DFT results

Within PBEsol, CuPt3 [I4/mmm, #139] is found to have a density of states within about 0.2 eV of the Fermi level of 1.234 states/eV per atom and a mean Fermi velocity of 2.635 10⁵ m/s.